Within LC-ωPBE-D3(BJ)/SMD//B3LYP-D4, the aqueous cleavage of the Si-O bond of Si(C(CH3)3)(CH3)2-OSiH3 (a cluster model of a silylated oxide or low-k film) by water (helped by H3PO4) (3 further explicit waters, etchant at 1 mol/L, direct path with no adduct) (remark: this method missed its lab check) is found to have a G(reactant complex) − G(separated reactants) at 25 °C of 21.1 kJ mol⁻¹, a ΔGTS vs. isolated reactants (Si–O formation + Si–O scission + 2 H transfers, T = 25 °C) of 124.6 kJ mol⁻¹ and a Gibbs free energy of the product complex relative to the separated reactants at 25 °C of 35.9 kJ mol⁻¹.